Simulation summary

Q: What does r²SCAN give for Sc2InBN4 in R-3m, rhombohedral?
A: The hole conductivity effective mass (directional harmonic mean) is 0.736 m0.